Calculated properties

Crystal & System & Method & Remark & Result \\
\hline
a 6-atom Re cluster on bare β-Si3N4(0001) & lowest heaped or upright form & r2SCAN+rVV10 & the surface is metastable, as it has a lower form & minimum intra-cluster Re-Re bond length 2.24 angstrom; shortest distance to a surface N atom 1.99 angstrom; Bader net charge on the supported cluster (positive = electron-deficient) 1.99 e; total Hirshfeld spin moment of the cluster 0.6 Bohr magnetons; metal–support adhesion energy of the whole cluster, with the free cluster held in its adsorbed shape (positive if bound) 19.67 eV \\
6-atom Re cluster on the bare GaN(10-10) surface & lowest-energy 3D or upright configuration & r2SCAN+rVV10 & - & minimum intra-cluster Re-Re bond length 2.24 angstrom; shortest distance to a surface N atom 1.95 angstrom; Bader net charge on the supported cluster (positive = electron-deficient) 1.14 e; total Hirshfeld spin moment of the cluster 2.0 Bohr magnetons; metal–support adhesion energy of the whole cluster, with the free cluster held in its adsorbed shape (positive if bound) 12.18 eV \\
cluster of 3 rhenium atoms on an octahedrally coordinated (1T) HfS$_{2}$ monolayer & energetically best arrangement flat on the substrate & r2SCAN+rVV10 & - & minimum intra-cluster Re-Re bond length 2.34 angstrom; shortest distance to a surface S atom 2.19 angstrom; Bader net charge on the supported cluster (positive = electron-deficient) 0.77 e; total Hirshfeld spin moment of the cluster 0.7 Bohr magnetons; metal–support adhesion energy of the whole cluster, with the free cluster held in its adsorbed shape (positive if bound) 6.34 eV \\
5-atom Re cluster on the bare TaC(100) surface & lowest-energy 3D or upright configuration & r2SCAN+rVV10 & - & minimum intra-cluster Re-Re bond length 2.47 angstrom; shortest distance to a surface C atom 2.01 angstrom; Bader net charge on the supported cluster (positive = electron-deficient) -0.19 e; total Hirshfeld spin moment of the cluster 2.1 Bohr magnetons; metal–support adhesion energy of the whole cluster, with the free cluster held in its adsorbed shape (positive if bound) 16.06 eV \\